Computed values

Ga1 Hf1 Rh2 [P4/mmm], neutral N interstitial, 32-atom cell | HSE06 | mean density of states in a window of roughly ±0.4 eV centred on EF 0.292 states/eV per atom
As3 Cd1 Cs1 Zn3 [Pmm2], neutral native Zn interstitial, 32-atom cell, from the pure elements | PET-OMat-S (machine-learned potential) | defect formation energy 1.5 eV
C40 vanadium disilicide, (11-20)-oriented surface, 5.3 Å film | HSE06 | mean density of states in a window of roughly ±0.2 eV centred on EF 0.336 states/eV per atom
Cu4 Ni1 Pt4 [I4/mmm] | HSE06 | mean density of states in a window of roughly ±0.2 eV centred on EF 0.410 states/eV per atom
Mg1 S8 Sr3 Y3 [R-3m], neutral C interstitial, 30-atom cell, from the pure elements | r2SCAN+D3(BJ)-ATM (remark: doubtful: it includes the strain energy of another functional's geometry) | defect formation energy 3.4 eV
gahnite (zinc aluminate), Al-site Ru, 1 in 8 | DD-r2SCANH | calculated max. energy gap near EF 4.276 eV | calculated energy gap between occupied and unoccupied states 4.276 eV | M_tot per cell 1 μ_B | highest spin magnetic moment among all atomic sites 0.891 μ_B
Ge1 Si15 [R3], neutral Si vacancy (site 6 of 7), 32-atom cell, Si-rich | PBEsol (remark: doubtful: the cell isn't fully relaxed) | defect formation energy 1.6 eV
MoPd6Zn [P4/mmm] | AM05 | mean density of states in a window of roughly ±0.4 eV centred on EF 0.635 states/eV per atom
Ag4 In1 Sr2 Zn3 [P-4m2], neutral antisite Zn on the Ag sublattice (site 2 of 3), 30-atom cell | r2SCAN+SOC | mean density of states in a window of roughly ±0.4 eV centred on EF 0.456 states/eV per atom
Sb4Se3Te3 [Immm], (001) surface, 10.8 Å film | HLE17 (remark: doubtful) | mean density of states in a window of roughly ±0.2 eV centred on EF 0.351 states/eV per atom
Sb4 Se5 Te1 [Cm] | rev-vdW-DF2 | shear modulus (VRH average) 22.72 GPa | isotropic Young's modulus in the Voigt–Reuss–Hill (VRH) scheme 56.43 GPa | maximum phonon frequency at Γ (simulation cell) 195.3 cm⁻¹ | alloy formation enthalpy from the R-3m parent compounds Sb2Te3 and Sb2Se3 -2.547 meV per atom | Poisson's ratio (Hill) 0.242
Mn3 Nb2 Pt1 [P63/mmc], Pt-site Ni, 1 in 6 | MACE-MPA-0 (machine-learned potential) | ΔE_sub 0.6 eV
As4 Cd1 Ge2 Zn1 [I-4] | PET-MAD-S 1.6+D3(BJ) (machine-learned potential) | shear modulus (VRH average) 32.47 GPa | isotropic Young's modulus in the Voigt–Reuss–Hill (VRH) scheme 83.55 GPa | C11 94.69 GPa | C12 51.46 GPa | C13 51.23 GPa | C33 90.26 GPa
As1 Ga1 In7 P7 [Pm], neutral In vacancy (site 5 of 7), 32-atom cell | LDA | highest spin magnetic moment among all atomic sites 0.222 μ_B
rubidium tetrachloromanganate(II) [I4/mmm], Cl-site I (next to 1 Mn), 1 in 16 | HSE06 | calculated max. energy gap near EF 4.920 eV | calculated energy gap between occupied and unoccupied states 4.920 eV | M_tot per cell 0.000 μ_B | highest spin magnetic moment among all atomic sites 4.595 μ_B
Hf1 S1 Te1, S-site Br in a sheet, 12.5% Br | LDA | E_vac − EF 4.9 eV
Ag2 Bi1 Mg2 Sb1 [Imma] | r2SCAN (remark: doubtful: the cell and its end members may not have kept one structure) | alloy formation enthalpy from the P4/nmm parent compounds MgAgBi and MgAgSb 5.916 meV per atom
LaCu2Bi2S2O4 [C2/m], I substituting for S, 1 in 8 | rVV10 (remark: doubtful: it relaxed to a cell whose proportions differ from the given one's by over 8%) | mean density of states in a window of roughly ±0.4 eV centred on EF 0.299 states/eV per atom
In4P2AsSb [Cm], Si substituting for P (site 3 of 4), 1 in 8 | vdW-DF2 (remark: doubtful: it includes the strain energy of another functional's geometry) | ΔE_sub 1.2 eV
Br5 Na2 Tl3, (100) thin film, about 13 Å thick (on the ordered crystal's own axes), with In for the outermost Tl | LDA | ionization energy 6.0 eV
Au3 Cu1 In1 [P21/c], (110)-oriented surface, 8.7 Å film | vdW-DF3-opt2 | mean density of states in a window of roughly ±0.2 eV centred on EF 0.323 states/eV per atom
Be1 S4 Zn3 [Fmm2] | HSE06 | unit-cell edge length c 10.52 Å | D_calc 3.774 g/cm³ | avg. NN distance rNN 2.205 Å | average distance from Zn to its 4 nearest neighbors 2.342 Å
Gadox (GOS), (11-20)-oriented surface, 5.7 Å film | r2SCAN | highest spin magnetic moment among all atomic sites 6.923 μ_B
In2Ga4Te5Se [Cm] | r2SCAN+D3(BJ)+SOC (remark: doubtful: it includes the strain energy of another functional's geometry) | enthalpy of formation -0.5 eV atom⁻¹
Ca3InN3 [P63/m], (0001) surface, 10.0 Å film | LDA | calculated smallest direct gap 0.887 eV
Mn1 Ta2 W1 [Fm-3m], (110)-oriented surface, 11.1 Å film | HISS | calculated band gap 0.0 eV
Se4 Sn3 [C2/m], (110)-oriented surface, 7.6 Å film | LDA | electron affinity χ 4.6 eV
Nb5Cu4Si4 [I4/m], Pb substituting for Si, 1 in 12 | HISS | mean density of states in a window of roughly ±0.4 eV centred on EF 0.235 states/eV per atom
As2 In6 P1 Sb3 [Cm], neutral As vacancy (site 2 of 2), 24-atom cell, from the pure elements | HSE06 (remark: doubtful: it includes the strain energy of another functional's geometry) | defect formation energy 2.5 eV
Ba1 Co1 O8 S1 Se1 [Cm] | r2SCAN | volume 14 A^3/atom
Mo2 S1 Se3 [Pmm2], neutral Se vacancy (site 3 of 3), 48-atom cell, from the pure elements | HSE06 (remark: doubtful: it includes the strain energy of another functional's geometry) | defect formation energy 2.8 eV
P2 Ru1 Sc6 [P-62m], (10-10)-oriented surface, 12.4 Å film | r2SCAN+rVV10+SOC | mean density of states in a window of roughly ±0.2 eV centred on EF 0.963 states/eV per atom